According to WC, the (010) surface plane of orthorhombic CsNa2F3 (Immm, orthorhombic) (4.6 Å thick) (remark: doubtful: it includes the strain energy of another functional's geometry) has an E_surf of 0.25 J/m^2.
According to DFT (PBEsol), the (010) surface of La2AgF8 (C2/m) (5.6 Å film) has an E_surf of 0.40 J/m^2.
At the HISS level, the (100) surface plane of orthorhombic La3Cu (Pnma, orthorhombic) (7.0 Å thick) (remark: doubtful: it includes the strain energy of another functional's geometry) shows an E_surf of 0.81 J/m^2.
According to DFT (PBEsol), the (10-10) surface plane of rhombohedral LiSnS2 (R-3m, rhombohedral) (5.4 Å thick) has an E_surf of 0.45 J/m^2.
According to DFT (r2SCAN), the (100) surface plane of tetragonal CaPt2GeSi (P4/nmm, tetragonal) (12.7 Å thick) has an E_surf of 0.91 J/m^2.
According to PET-MAD-S 1.6 (machine-learned potential), the (100) surface of Hf2MoZn2 (Cmmm) (3.6 Å film) has an E_surf of 1.99 J/m^2.
According to DFT (r2SCAN), the (110) surface of Ti3Mo2Pt (P4/mmm) (8.9 Å film) has an E_surf of 2.25 J/m^2.
At the DFT (PBEsol) level, the (010) surface plane of monoclinic Hf2NiSi2 (C2/m, monoclinic) (7.7 Å thick) shows an E_surf of 2.61 J/m^2.
At the DFT (PBEsol) level, the (110) surface plane of B1 CeSb (13.3 Å thick) shows an E_surf of 1.15 J/m^2.
At the HISS+SOC level, the (010) surface plane of orthorhombic Ta3Al (Cmcm, orthorhombic) (4.7 Å thick) (remark: doubtful: it includes the strain energy of another functional's geometry) shows an E_surf of 2.72 J/m^2.
According to PET-OMat-S (machine-learned potential), the (10-11) surface plane of trigonal Li2ZrF6 (12.6 Å thick) has an E_surf of 0.32 J/m^2.
According to SCAN+rVV10, the (100) surface plane of monoclinic Hf3AuGa3 (C2/m, monoclinic) (9.6 Å thick) (remark: doubtful: it includes the strain energy of another functional's geometry) has an E_surf of 2.07 J/m^2.
At the PET-OMat-S (machine-learned potential) level, the (110) surface plane of orthorhombic Ti3ZnAl (Cmcm, orthorhombic) (7.6 Å thick) shows an E_surf of 1.83 J/m^2.
At the DFT (PBEsol) level, the (110) surface of PdAl (P213) (3.4 Å film) shows an E_surf of 1.84 J/m^2.
At the CHGNet 0.3.0 (machine-learned potential) level, the (11-20) surface of CaMg2AsSb (P3m1) (13.5 Å film) shows an E_surf of 0.35 J/m^2.
According to r2SCAN+SOC, the (100) surface plane of tetragonal BaRhPtIn2 (P4/nmm, tetragonal) (9.3 Å thick) (remark: doubtful: it includes the strain energy of another functional's geometry) has an E_surf of 0.87 J/m^2.